At the DFT (r2SCAN) level, Ta$_2$VCo$_3$ (R$\bar{3}$m) shows a formation enthalpy of -0.18 eV per atom.